Calculated properties

r²SCAN+rVV10 run on F₂ adsorbed on hydroxylated monoclinic HfO₂(001) with 7.6 × 10¹⁴ bridging OH per cm², coverage 0.95 per nm², intact (remark: at best metastable, as a reacted form is lower in r2SCAN+rVV10) finished: shortest non-bonded adsorbate F to surface O distance = 2.22 angstrom, largest change in F–F bond distance upon adsorption = 0.059 angstrom